Formula, Case, Method, Remark, Result
the D022 Al3Nb(112) / 2.4 O atoms per nm² / D022 Al3Nb(112) junction, "listed from the bottom up, close-packed rows parallel, the two leads aligned", r2SCAN meta-GGA, an idealized interface, average QTAIM (Bader) charge of the interlayer O atoms -1.80 e; smallest distance between an oxygen atom and any aluminum atom 1.81 Å; smallest distance between an oxygen atom and any niobium atom 2.11 Å
amorphous InGaZnO4, "Ga atom (bonded to 3 O and 1 H; to 4 O without the defect; 1.71 Å from the defect) at an O vacancy holding one H (charge -1; as H on metal; the missing O was bonded to 1 Ga and 2 Zn; nearest metals Ga at 1.8 Å, Zn at 2.1 Å, In at 2.5 Å, Zn at 3.0 Å and Zn at 3.4 Å)", HSE06 on r2SCAN geometries, "such values missed their lab check; a learned potential made the glass; metals trap two of the electrons, and in HSE06 such forms are almost never as stable as charge +1; includes a lasting rearrangement of the glass", ⁷¹Ga C_Q -16.0 MHz
gas-phase ion-pair dissociation e⁻ + Ga(GeH3)Cl2 → Ga(GeH3)Cl⁺ (rearranged) + Cl⁻ + e⁻, -, B2GP-PLYP-D3(BJ)//ωB97X-D3(BJ), not checked against measurements, thermochemical reaction threshold ΔE(0 K) 7.03 eV
amorphous HfO2 with 6.7 OH per nm², "reaction O-H* + APTES → O-Si(OEt)2(C3H8N)* + EtOH (APTES = (3-aminopropyl)triethoxysilane), 1.19 nm² cell, gas at 10 Pa", transition-state theory on optB88-vdW//r2SCAN+rVV10, r2SCAN+rVV10 missed its lab check on sticking probabilities; one patch of a glass that a learned potential made; with estimated vibrations, "E_a(from adsorbed state, 250 °C) in the Arrhenius rate law 0.93 eV; log10 of the first-order rate constant for reaction of the adsorbed species, in s⁻¹, at 250 °C 2.8; common logarithm of the rate coefficient for the reverse process (per second) at 250 °C 1.5; log10 of the reaction probability per surface collision at 250 °C 0.0"
free pair of neutral neon and calcium atoms, "lowest-energy state found, μ > 0 for Ca(δ+) polarity", scalar-relativistic r2SCAN, -, dipole at 0.9 Å internuclear separation 0.43 D; dipole at 1 Å internuclear separation -0.34 D; dipole at 1.1 Å internuclear separation -0.79 D; dipole at 1.2 Å internuclear separation -1.01 D; dipole at 1.3 Å internuclear separation -1.16 D; dipole at 1.4 Å internuclear separation -1.27 D
gaseous Ag(CO)⁺, "singlet, cation of: carbonylsilver", ωB97X-D3(BJ), -, zero point energy (ZPE) 0.189 eV
free pair of neutral beryllium and lead atoms, "lowest-energy state found, zero impact parameter, as a function of c.m. collision energy", scalar-relativistic r2SCAN, not checked against measurements, apsis of the collision at 300 eV 0.622 Å; apsis of the collision at 1000 eV 0.4065 Å; apsis of the collision at 3000 eV 0.2597 Å
clean Ru(0001) surface versus an a-HfO2 surface with 6.7 OH groups per nm², "initial uptake of trichloro(cyclopentadienyl)hafnium after the inhibitor bis(dimethylamino)dimethylsilane (100 Pa; a full layer wherever it stays), gas-phase precursor at a pressure of 10 Pa", transition-state theory on optB88-vdW//r2SCAN+rVV10 (no better than guessing on published processes), "r2SCAN+rVV10 missed its lab check on sticking probabilities; first steps on ideal surfaces, not a film's selectivity; one patch of a glass that a learned potential made; this approach missed its lab check on selectivity; uptake on HfO2 is rough; uptake on Ru(0001) may be too high", log10 of the uptake rate ratio of Ru(0001) to HfO2 at 150 °C -1.7; log10 of the uptake rate ratio of Ru(0001) to HfO2 at 250 °C -1.8; log10 of the uptake rate ratio of Ru(0001) to HfO2 at 350 °C -2.7
gas-phase dissociative ionization e⁻ + Mo(CO)3(CNMe) → Mo(CO)2(CNMe) + CO⁺ + 2 e⁻, CNMe: methyl isocyanide, PBE0-D3(BJ)//ωB97X-D3(BJ), not checked against measurements, thermochemical reaction threshold ΔE(0 K) 15.91 eV
substrate-free (-201) film of beta-Ga2O3 (C2/m) made up of 6 cationic layers, "indexed using lattice parameters 12.2, 3.0 and 5.8 Å, 2×1 simulation cell, 2 H2O per 45 Å² added to each of the two surfaces", PBEsol on r2SCAN+rVV10 geometries, not checked against measurements, energy relative to the bulk β (C2/m) phase and free H2O at 0 K -8.9 meV per cation
binding of C3H2O4²⁻ to [Ni(C3H2O4)(H2O)4] in water to give [Ni(C3H2O4)2(H2O)2]²⁻ and 2 H2O, "ligand, in any protonation state: malonate", r2SCAN-D4/SMD//B3LYP-D4 with 12 explicit outer waters, the same calculation in ωB97M-V/SMD missed its lab check; the method's mean absolute error on like measurements is 1.9 log units, log10 of the complex formation constant at 25 °C 2.7
gaseous Ag(dmae), name: (2-dimethylaminoethoxo)silver, binary-encounter-Bethe (BEB) theory on Hartree-Fock orbitals with an ωB97M-V threshold, not checked against measurements; Hartree-Fock's electronic state may differ from DFT's, total electron-impact ionization cross section Q_ion(8 eV) 0.0908 Å²; total electron-impact ionization cross section Q_ion(10 eV) 0.556 Å²; total electron-impact ionization cross section Q_ion(12 eV) 1.27 Å²; total electron-impact ionization cross section Q_ion(15 eV) 2.75 Å²; total electron-impact ionization cross section Q_ion(20 eV) 6.62 Å²; total electron-impact ionization cross section Q_ion(30 eV) 12.7 Å²
amorphous In-Ga-Zn oxide (In:Ga:Zn = 1:4:1), "H atom (neighbours Ga at 1.83 Å (which has 4 O); nearest O at 2.64 and 2.74 Å; H at 0.908 Å) at an O vacancy holding two H (charge +1; as H2; the missing O was bonded to 1 In and 2 Ga; nearest metals Ga at 2.1 Å, In at 2.5 Å, Ga at 2.6 Å, Ga at 2.9 Å and Ga at 3.4 Å)", HSE06 on r2SCAN geometries, a learned potential made the glass; this form is never the stable one in HSE06, site-projected s spin magnetisation (PAW sphere) 0.032 electrons
zincite (ZnO), "point defect S(O), charge 0, atom: O with 4 Zn at 1.98 Å, 5.2 Å from the defect", r2SCAN ΔSCF, such values missed their lab check, O 1s binding energy shift with respect to the pristine bulk 0.01 eV; O 1s initial-state CLS vs. defect-free bulk 0.04 eV; final-state contribution to the O 1s core-level shift relative to the perfect crystal -0.03 eV
a-SiO2 with an OH site density of 4.1 sites/nm², "full inhibitor layer of benzotriazole (bound by benzotriazole + OH* → C6H4N3* + H2O), lateral cell area 1.45 nm², 2.1 molecules per square nanometre", r2SCAN+rVV10, one patch of a glass that a learned potential made; the full layer is unfavourable at 200 °C and 100 Pa; the slab has a lower form, "maximum pinhole diameter after loss of the most weakly bound molecule 5.4 Å; projected vdW area of the molecules per unit surface area, overlaps counted once 0.64; diameter of the largest gap in the layer 4.7 Å; mean height of the topmost atoms of the molecules above the surface 3.6 Å"
the gas-phase reaction GaCl2(NH2) → GaCl(NH2) + Cl, -, r2SCAN-D4//PBE0-D3(BJ), not checked against measurements, ΔH_diss(298 K) of the bond 417.0 kJ/mol